First-principles data

compound	space group	method	direction-averaged hole mass m_h (harmonic mean) [mₑ]
ordered Ba₀.₅Sr₀.₅ZrO₃	R3m	DFT (LDA)	1.259